Computed values

Task: estimate the ωB97M-V//ωB97X-D3(BJ) result for the gas-phase dissociation RuF(CO)4⁺ → RuF(CO)3 + CO⁺ (remark: not checked against measurements).
Answer: D(0 K) 7.58 eV

Task: estimate the ωB97M-V//ωB97X-D3(BJ) result for the gas-phase dissociation InCl(OtBu)⁻ → InCl + OtBu⁻ (remark: not checked against measurements).
Answer: D(0 K) 2.36 eV

Task: estimate the ωB97M-V//ωB97X-D3(BJ) result for the gas-phase dissociation Al(iBu)3⁺ → Al(iBu)2⁺ + iBu (remark: not checked against measurements).
Answer: D(0 K) 1.02 eV

Task: estimate the ωB97M-V//ωB97X-D3(BJ) result for the gas-phase dissociation TaCl4(OEt)⁺ → TaCl3(OEt)⁺ + Cl (remark: not checked against measurements).
Answer: D(0 K) 0.52 eV

Q: What does ωB97M-V//ωB97X-D3(BJ) give for the gas-phase dissociation BH2(NHtBu)⁺ → BH(NHtBu) + H⁺ (remark: not checked against measurements)?
A: The D(0 K) is 8.70 eV.

Task: estimate the ωB97M-V//ωB97X-D3(BJ) result for the gas-phase dissociation Mo(NtBu)F2⁻ → MoF2 + NtBu⁻ (remark: not checked against measurements).
Answer: D(0 K) 5.79 eV

Task: estimate the ωB97M-V//ωB97X-D3(BJ) result for the gas-phase dissociation ZrH2F⁻ → ZrHF⁻ + H (remark: not checked against measurements; a ground state's spin is unsure).
Answer: D(0 K) 3.10 eV

Task: estimate the ωB97M-V//ωB97X-D3(BJ) result for loss of CO from gas-phase MoH(CO)3⁺ to form MoH(CO)2⁺ (remark: not checked against measurements; a ground state's spin is unsure).
Answer: D(0 K) 1.55 eV